First-principles data

Compound, System, Method, Remark, Mean Br-Zr ICOHP (added Br bonded to 1 Zr) [eV], Mean Br-Zr bond order ICOBI (added Br bonded to 1 Zr)
"initially bare monoclinic ZrO2(-111), after adsorbing 3.0 HBr per nm²", 1.33 nm² cell, r2SCAN+rVV10, "a rebuilt layer, which a real surface needn't reach; from a provisional projection", -2.91, 0.53